DFT results

1. wurtzite aluminum nitride [P6₃mc], nitrogen–boron complex (Nᵢ–B_{Al}), charge +1, spin 1, about Cs symmetry, nucleus: N with 1 B at 1.61 Å and 3 Al at 1.90 to 1.96 Å, 2.45 Å from the atom with the most spin, mean of 2 alike: r²SCAN on HSE06 geometries (remark: the ground state is unsure; in a test radical the isotropic part was over 25% off the all-electron value) isotropic ¹⁴N hyperfine coupling a 5.47 MHz, axial ¹⁴N hyperfine coupling b (A∥ = a + 2b) 1.36 MHz